Calculated properties

According to r2SCAN+rVV10 shifted to the HSE06 gap, orthorhombic C₃H₆ClN₃O₄ (Cmc2₁) has an index of refraction for a-polarized light (589 nm) of 1.75, a real part of the refractive index for E ∥ b at 589 nm of 1.76 and a refractive index at 589 nm for light polarized along c of 1.68.

At the r2SCAN shifted to the HSE06 gap level, hexagonal Zn₂Ba₂As₂O (P6₃/mmc) shows an ordinary refractive index at 589 nm of 3.83 and a refractive index at 589 nm for light polarized along c of 2.88.

At the r2SCAN shifted to the HSE06 gap level, triclinic SrGeO₃ (P-1) shows an index of refraction for a-polarized light (589 nm) of 1.73, a refractive index n along b* at 589 nm of 1.73 and a refractive index at 589 nm for light polarized along c of 1.74.

According to r2SCAN+rVV10 shifted to the HSE06 gap, triclinic C₉H₁₀O₄ (P1) has a refractive index n at 37° from [100] (λ = 589 nm) of 1.52, a refractive index at 589 nm for light polarized at 24° to b of 1.82 and a refractive index (589 nm, 20° from c) of 2.05.